{"compound": "W_Si at the coincidence-site interface between C54 TiSi2(001) and Ru(0001)", "system": "one solute atom per 0.79 nm², matched at 1:3 surface cells, rotated by 29.9°, Ru strained by 2% and 1.4%, with a the shortest axis and c the longest", "method": "r²SCAN", "remark": "this method missed its lab check; an idealized interface, with no sites tried inside the Ru; the conductor would break within itself first", "Δ(2γ_int) per solute atom in the Rice-Wang model, solute on the TiSi2 fracture surface (negative = embrittling) [eV]": -0.81, "W_sep(segregated) − W_sep(clean) per unit area, solute on the TiSi2 fracture surface [J/m2]": -0.17}
{"compound": "B substituting for Si at the metastable form of the coincidence interface of C54 TiSi2(001) with N-terminated TiN(111)", "system": "one solute atom per 1.38 nm², matched at 7:19 surface cells, rotated by 4.2°, TiN strained by -3.1% and -3.6%, with a the shortest axis and c the longest", "method": "RPBE", "remark": "the same calculation in r2SCAN missed its lab check; an idealized interface, with no sites tried inside the TiN; the clean interface may be only metastable; the fracture surfaces are metastable; may depend strongly on the coverage; the conductor would break within itself first", "Δ(2γ_int) per solute atom in the Rice-Wang model, solute on the TiSi2 fracture surface (negative = embrittling) [eV]": -0.48}